Calculated properties

MgB9N [R-3m], element: Mg | r2SCAN, harmonic | 1D u_rms(Mg) at 298 K (r2SCAN) 0.104 Å